{"formula": "Sc3Mn2RhSi3", "sg": "Amm2", "xc": "r²SCAN", "d(log moment)/d(log volume)": 0.84, "bulk modulus [GPa]": 111}